Computed values

## Ta<sub>0.55</sub>Si<sub>0.38</sub>Al<sub>0.07</sub>O<sub>2.24</sub> glass
r²SCAN results
remark: a learned potential made the glass
ε(0): 9.10

## amorphous Al80P20 oxide
r²SCAN with HSE06's shift results
remark: a learned potential made the glass
theoretical E<sub>g</sub> (Tauc): 6.23 eV
refractive index n at λ = 633 nm: 1.601

## Hf<sub>0.31</sub>Nb<sub>0.27</sub>Y<sub>0.22</sub>Zr<sub>0.2</sub>O<sub>2.025</sub> glass
r²SCAN results
remark: a learned potential made the glass
ε(0): 21.9

## Ge<sub>0.17</sub>As<sub>0.39</sub>Sb<sub>0.11</sub>Se<sub>0.33</sub> glass
r²SCAN results
remark: a learned potential made the glass
ε(0): 14.8

## Ge<sub>0.22</sub>As<sub>0.26</sub>P<sub>0.14</sub>Se<sub>0.38</sub> glass
r²SCAN with HSE06's shift results
remark: a learned potential made the glass; this method failed a lab check: Tauc gap, between like materials
theoretical E<sub>g</sub> (Tauc): 1.12 eV

## HfYSrO<sub>x</sub>N<sub>y</sub> glass (Hf:Y:Sr = 54:36:10, O:N = 80:20)
r²SCAN results
remark: a learned potential made the glass
ε(0): 19.4

## amorphous Al66Hf25Mg9 oxide
r²SCAN with HSE06's shift results
remark: a learned potential made the glass
theoretical E<sub>g</sub> (Tauc): 6.00 eV
refractive index n at λ = 633 nm: 1.801

## SiSrO<sub>x</sub>N<sub>y</sub> glass (Si:Sr = 62:38, O:N = 81:19)
r²SCAN with HSE06's shift results
remark: a learned potential made the glass
theoretical E<sub>g</sub> (Tauc): 5.42 eV
refractive index n at λ = 633 nm: 1.695